r²SCAN+SOC run on AgCuCdSiTe4 (I-4), +2% biaxial strain parallel to (110) finished: mean atomic volume = 30.4 Å3/atom
PBEsol run on Na2LiRhCl6 (sodium lithium rhodium chloride) (R3) (remark: without LO-TO splitting) finished: top zone-centre optical mode = 331 1/cm